RPBE gives H diffusion along the coincidence interface of Rh(111) with N-terminated wurtzite AlN(000-1) (near-coincidence 4:3 cell, rotated through 30°, AlN layer under -0.1% and -0.1% in-plane strain) (remark: the same calculation in r2SCAN missed its lab check; an idealized interface) an energy of the substitutional H above the most stable state of H there of 0.18 eV and an energy of the interstitial H above the most stable state of H there of 0.00 eV. r2SCAN meta-GGA predicts that H diffusing along a symmetric Σ5 (210)[001] tilt boundary in BCC tungsten (remark: this method missed its lab check) has an energy of the substitutional H above the most stable state of H there of 0.50 eV and an energy of the interstitial H above the most stable state of H there of 0.00 eV. RPBE predicts that H diffusion along the coincidence interface of Ir(111) with TiN(001) (near-coincidence 16:11 cell, rotated through 4.3°, TiN layer under 3.6% and 0.3% in-plane strain) (remark: the same calculation in r2SCAN missed its lab check; an idealized interface) has an energy of the substitutional H above the most stable state of H there of 0.73 eV and an energy of the interstitial H above the most stable state of H there of 0.00 eV. RPBE gives intergranular diffusion of H along the Σ5 (001) twist grain boundary of fcc Ir (remark: the same calculation in r2SCAN missed its lab check) an energy of the substitutional H above the most stable state of H there of 0.72 eV and an energy of the interstitial H above the most stable state of H there of 0.00 eV.